First-principles data

CsAlCl4 [Pnma, orthorhombic], tellurium atom occupying a chlorine lattice site (Te_{Cl}) (site 1 of 3), 1 in 32; LDA; M_tot per cell 1.004 Bohr magnetons; maximum site-projected spin moment 0.430 Bohr magnetons
SrAg2GaSi, thin (100)-oriented layer, about 9 Å thick (on the ordered crystal's own axes); PBEsol; near-Fermi-level density of states (DOS, window half-width ≈ 0.2 eV) 0.364 states/eV per atom
Hf5In3, thin (110)-oriented layer, about 11 Å thick ({100} on the underlying cubic axes), with Mg for the outermost In; PBEsol; average nearest-neighbour interatomic distance 2.999 Å; z_max − z_min of the atomic positions 8.964 Å; first-neighbor distance from a substitutional site to the film's host atoms 3.054 Å
MgCdCuZn3O6 [P3, trigonal]; SevenNet-0 (machine-learned potential); atomic volume 13.0 Å³/atom
BeHg6Te7 [R3, rhombohedral], gallium atom occupying a mercury lattice site (Ga_{Hg}) (site 1 of 2), 1 in 12; PBEsol (remark: doubtful); ΔE_sub -0.04 eV
ZrSnSe4 [Imm2, orthorhombic], nanosheet, 1 layer; HSE06 (remark: doubtful: this k-mesh is coarse for a metal); IP 5.85 eV
Ca3Sc2HfAs6 [C2/m, monoclinic], neutral scandium-site vacancy (V_{Sc}), 36-atom cell, from the pure elements; PBEsol; formation energy E_f 4.70 eV
MgPd4As2 [P1, triclinic], neutral palladium self-interstitial (Pd_{i}), 28-atom cell, from the pure elements; rev-vdW-DF2 (remark: doubtful: it includes the strain energy of another functional's geometry); formation energy E_f 1.06 eV